First-principles data

Task: estimate the PBEsol result for Se1 Te1 Zn2 (Pm).
Answer: E_rel (reference: Pm ordering, 56% unlike pairs) 4.870 meV per atom

Task: estimate the LDA result for Ga2PAs (Pm) (Pm order with 44% unlike pairs).
Answer: E_rel (reference: Pm ordering, 56% unlike pairs) 2.681 meV per atom

Task: estimate the optB86b-vdW result for Ge2 Si1 Sn1 (Pm) (Pm order with 44% unlike pairs) (remark: doubtful: it includes the strain energy of another functional's geometry).
Answer: E_rel (reference: Pm ordering, 56% unlike pairs) 17.17 meV per atom